Computed values

| Formula | Case | Functional | Remark | C_Q(¹⁷O) [MHz] | EFG asymmetry parameter η |
|---|---|---|---|---|---|
| amorphous InGaZnO4 | O atom (neighbours Zn at 1.91 Å (which has 4 O), Zn at 2.01 Å (5 O), In at 2.18 Å (5 O), In at 2.32 Å (6 O); 1.87 Å from the defect) at an O vacancy holding one H (charge +1; as H on metal; the missing O was bonded to 1 In, 1 Ga and 1 Zn; nearest metals In at 1.9 Å, Ga at 2.3 Å, Zn at 2.4 Å, In at 2.8 Å and In at 3.4 Å) | LAK on r²SCAN geometries | such values missed their lab check; a learned potential made the glass | 2.14 | 0.39 |